First-principles data

According to r2SCAN meta-GGA, Mo3Si (molybdenum silicide) [Pm-3n, #223] (Cr3Si-type crystal, [100] shear loading on (011), cell otherwise free to relax) (remark: past the first instability in r2SCAN) has a min. phonon freq. (28% shear strain, small-supercell q-points, excl. Γ acoustic modes, imaginary if < 0) of -1.18 THz.